Computed values

clean ruthenium (10-10) surface, reaction Ru(EtCp)2 → C14H17Ru* + H* (by C-H scission; Ru(EtCp)2 = bis(ethylcyclopentadienyl)ruthenium) at a full inhibitor layer of (dimethylamino)trimethylsilane (bound by SiMe3(NMe2) → SiC5H14N* + ½ H2; 2.2 per nm²), less one molecule per cell,, 10 Pa gas pressure, 0.92 nm² cell
functional: transition-state theory on r2SCAN+rVV10
remark: not checked against measurements; crowded by its periodic images; its electronic state is in doubt; r2SCAN+rVV10's magnetism here may be an artefact; with estimated vibrations
Arrhenius activation energy for reaction from the adsorbed state (250 °C): 0.44 eV
log10 of the attempt frequency for reaction from the adsorbed state in s⁻¹ at 250 °C: 13.6
decadic logarithm of the rate coefficient in s⁻¹ for reaction out of the adsorbed state at 250 °C: 9.3